Simulation summary

Calculations on the reaction W((CH3)3CN)2(N(CH3)2)2* → W((CH3)3CN)2(N(CH3)2)* + N(CH3)2* on W(110) with rev-vdW-DF2 (remark: this method puts whole depositions too far uphill) yield a reaction energy (each species adsorbed separately) of -0.97 eV.